rev-vdW-DF2 run on splitting of adsorbed cyclo[CH(SiCl)CHCHCHCH] into adsorbed Cp and adsorbed SiCl on the Si-terminated (111) facet of NiSi₂ (remark: this method missed its lab check) finished: activation energy (Ea) relative to the adsorbed reactant state = 0.72 eV
rev-vdW-DF2 run on elementary step CH₂CO* + * → CH₂* + CO* on Ni(111) (remark: this method missed its lab check) finished: activation energy (Ea) relative to the adsorbed reactant state = 0.31 eV, transition-state energy referenced to the vapor-phase reactant = -1.09 eV
optB88-vdW//rev-vdW-DF2 run on reaction Ru(dmbd)* → Ru(CH3C(CH2)C(CH2)CH2)* + H* on Ru(10-15), dmbd: 2,3-dimethylbutadiene (remark: the same calculation in rev-vdW-DF2 missed its lab check; the barrier may be too low, as DFT didn't follow the whole path) finished: activation energy (Ea) relative to the adsorbed reactant state = 0.49 eV
RPBE//rev-vdW-DF2 run on reaction Mo((CH3)3CN)2(N(CH3)2)2* → Mo((CH3)3CN)2(N(CH3)2)* + N(CH3)2* on Mo/N-terminated β-Mo2N(001) (remark: the program warned about an electronic state) finished: activation energy (Ea) relative to the adsorbed reactant state = 0.58 eV, transition-state energy referenced to the vapor-phase reactant = -0.28 eV
r²SCAN+rVV10//rev-vdW-DF2 run on dissociation of adsorbed CHC into adsorbed C2 and H on Rh(111) (remark: the same calculation in rev-vdW-DF2 missed its lab check; the slab's lower magnetic state isn't used) finished: activation energy (Ea) relative to the adsorbed reactant state = 1.31 eV
rev-vdW-DF2 run on the reaction IrCl2* → IrCl* + Cl* on Si-terminated IrSi(011) (axes b < a < c) (remark: this method missed its lab check; the saddle has no imaginary mode on a rigid slab) finished: activation energy (Ea) relative to the adsorbed reactant state = 0.02 eV
rev-vdW-DF2 run on the reaction Mo(PF)F* → MoF* + PF* on Mo(110) (remark: this method missed its lab check) finished: activation energy (Ea) relative to the adsorbed reactant state = 0.88 eV
rev-vdW-DF2 run on the reaction CH3CH* → CH2CH* + H* on Si-terminated tetragonal MoSi2(112) (remark: this method missed its lab check) finished: activation energy (Ea) relative to the adsorbed reactant state = 1.15 eV
RPBE//rev-vdW-DF2 run on RuO₃(OH)* → RuO₄* + H* on Ru/Si-terminated RuSi(110) with the CsCl structure finished: activation energy (Ea) relative to the adsorbed reactant state = 1.75 eV
r²SCAN+rVV10//rev-vdW-DF2 run on CH₂* → CH* + H* on Ir(111) at a CH precoverage of 7.8 nm⁻², A = 1.03 nm² (remark: the same calculation in rev-vdW-DF2 missed its lab check on clean surfaces' barriers) finished: activation energy (Ea) relative to the adsorbed reactant state = 0.21 eV, reverse activation energy relative to the separately adsorbed products = 0.54 eV
optB88-vdW//rev-vdW-DF2 run on dissociation of adsorbed WO₂(C₂H₅)Cl into adsorbed WO₂(C₂H₄)Cl and H on W(110) (remark: the same calculation in rev-vdW-DF2 missed its lab check) finished: activation energy (Ea) relative to the adsorbed reactant state = 1.07 eV
optB88-vdW//rev-vdW-DF2 run on the reaction Ir(PF3)4* → Ir(PF3)3* + PF3* on Al/Ir-terminated IrAl(110) (remark: the same calculation in rev-vdW-DF2 missed its lab check; the saddle is mainly another motion than the bond's breaking) finished: activation energy (Ea) relative to the adsorbed reactant state = 0.08 eV